formula  space group  method  result  experimental value
In$_2$IrCo$_3$Ti$_2$  #224  PBEsol  crystal density 10.21 g/cm^3; formation energy with respect to competing phases 47 meV/atom; DOS(E$_F$) 0.41 per eV per atom  -
FeF$_3$  #5  r2SCAN+U  crystal density 3.52 g/cm^3; formation energy with respect to competing phases 78 meV/atom  FeF3 (hexagonal): density 3.52 g/cm³
GaWSi  #129  r2SCAN  crystal density 10.18 g/cm^3; formation energy with respect to competing phases 100 meV/atom; E$_{coh}$ 5.25 eV per atom; DOS(E$_F$) 0.27 per eV per atom  -
Pd$_2$Ir$_2$Co$_{13}$B$_2$  #10  r2SCAN  crystal density 10.60 g/cm^3; formation energy with respect to competing phases 120 meV/atom; E$_{coh}$ 5.04 eV per atom; DOS(E$_F$) 0.67 per eV per atom  -
Mn$_2$Zn$_3$Cd$_3$Lu$_2$Tl$_3$LiS$_{13}$  #156  r2SCAN  crystal density 5.42 g/cm^3; E$_{coh}$ 3.69 eV per atom  -
TmWO$_7$P  #166  r2SCAN+rVV10  crystal density 5.48 g/cm^3; formation energy with respect to competing phases 198 meV/atom  -
Bi2PdHfSe6  P-3m1  r2SCAN+rVV10  crystal density 7.57 g/cm^3; formation energy with respect to competing phases 99 meV/atom; E$_{coh}$ 3.90 eV per atom  -
MnInO$_5$B  #52  r2SCAN+U  crystal density 5.38 g/cm^3; formation energy with respect to competing phases 56 meV/atom  -
Mn$_4$Si$_3$  #63  r2SCAN  crystal density 6.27 g/cm^3; formation energy with respect to competing phases 117 meV/atom; E$_{coh}$ 4.09 eV per atom; DOS(E$_F$) 0.25 per eV per atom  -
SnCdSb$_2$  #122  r2SCAN+rVV10  crystal density 5.71 g/cm^3; formation energy with respect to competing phases -6 meV/atom; E$_{coh}$ 2.63 eV per atom  -
Ta3Te  C2/m  r2SCAN  crystal density 12.41 g/cm^3; formation energy with respect to competing phases 65 meV/atom; E$_{coh}$ 6.68 eV per atom; DOS(E$_F$) 0.86 per eV per atom  -
CuMgOF2  P2/m  r2SCAN  crystal density 4.42 g/cm^3; formation energy with respect to competing phases 39 meV/atom; E$_{coh}$ 4.61 eV per atom  -
HfC$_2$O$_6$  #14  r2SCAN+rVV10  crystal density 4.51 g/cm^3; formation energy with respect to competing phases 19 meV/atom; E$_{coh}$ 6.55 eV per atom  -
InFeCa  #62  r2SCAN  crystal density 4.99 g/cm^3; formation energy with respect to competing phases 362 meV/atom; E$_{coh}$ 3.08 eV per atom; DOS(E$_F$) 0.46 per eV per atom  -
Ga$_3$Ir$_2$Fe$_6$V  #44  r2SCAN+rVV10  crystal density 10.74 g/cm^3; formation energy with respect to competing phases 56 meV/atom; E$_{coh}$ 5.12 eV per atom; DOS(E$_F$) 0.55 per eV per atom  -
Sm2MoMn3Ge4  Pm  r2SCAN  crystal density 7.35 g/cm^3; formation energy with respect to competing phases 214 meV/atom; DOS(E$_F$) 0.64 per eV per atom  -
In9B  P-1  r2SCAN  crystal density 6.96 g/cm^3; E$_{coh}$ 2.74 eV per atom; DOS(E$_F$) 0.40 per eV per atom  -
TaCO$_4$  #14  r2SCAN+rVV10  crystal density 5.58 g/cm^3; formation energy with respect to competing phases 69 meV/atom; E$_{coh}$ 6.85 eV per atom  -
L12 FeNi3  Pm-3m  r2SCAN  crystal density 8.87 g/cm^3; formation energy with respect to competing phases -29 meV/atom; E$_{coh}$ 4.79 eV per atom; DOS(E$_F$) 0.61 per eV per atom  -
LaNbS4  C2/c  r2SCAN+rVV10  crystal density 4.28 g/cm^3; formation energy with respect to competing phases 89 meV/atom; E$_{coh}$ 5.50 eV per atom  -
CrBeN$_2$  #160  r2SCAN  crystal density 4.88 g/cm^3; E$_{coh}$ 4.99 eV per atom  -
Li$_2$O  #189  r2SCAN  crystal density 2.21 g/cm^3; formation energy with respect to competing phases 115 meV/atom; E$_{coh}$ 3.87 eV per atom  Li2O (CaF2 type, Fm-3m): density 2.013 g/cm³; Li2O (cubic, Fm-3m): cohesive energy 4.0355 eV per atom (0 K)
PaAg$_2$Cs$_2$Te$_4$  #21  r2SCAN+rVV10  crystal density 5.91 g/cm^3; formation energy with respect to competing phases 132 meV/atom; E$_{coh}$ 3.58 eV per atom  -
CuScO  P-3  r2SCAN  crystal density 5.29 g/cm^3; formation energy with respect to competing phases 132 meV/atom; E$_{coh}$ 5.70 eV per atom; DOS(E$_F$) 0.25 per eV per atom  -
Au$_2$SbSe$_3$  #2  r2SCAN+rVV10  crystal density 7.88 g/cm^3; formation energy with respect to competing phases 52 meV/atom; E$_{coh}$ 3.20 eV per atom  -
BiCu2InTe4  R-3m  r2SCAN+rVV10  crystal density 6.74 g/cm^3; formation energy with respect to competing phases 79 meV/atom; E$_{coh}$ 3.12 eV per atom; DOS(E$_F$) 0.08 per eV per atom  -
GeV$_2$S$_7$  #1  r2SCAN+rVV10  crystal density 3.02 g/cm^3; formation energy with respect to competing phases 39 meV/atom; E$_{coh}$ 4.27 eV per atom  -
Pt$_2$TeSe$_4$  #2  r2SCAN+rVV10  crystal density 8.67 g/cm^3; formation energy with respect to competing phases 28 meV/atom; E$_{coh}$ 4.00 eV per atom; DOS(E$_F$) 0.15 per eV per atom  -
Y$_5$Si$_3$C  #193  r2SCAN+rVV10  crystal density 4.52 g/cm^3; formation energy with respect to competing phases 48 meV/atom; E$_{coh}$ 5.62 eV per atom; DOS(E$_F$) 0.70 per eV per atom  -
VSr$_5$Sb$_4$  #146  r2SCAN  crystal density 4.85 g/cm^3; formation energy with respect to competing phases 61 meV/atom; E$_{coh}$ 3.45 eV per atom  -
Mn2VGe  Fm-3m  r2SCAN  crystal density 6.98 g/cm^3; formation energy with respect to competing phases 19 meV/atom; E$_{coh}$ 4.00 eV per atom; DOS(E$_F$) 0.25 per eV per atom  -
ScPtTmO$_5$  #15  r2SCAN  crystal density 8.58 g/cm^3; formation energy with respect to competing phases 100 meV/atom  -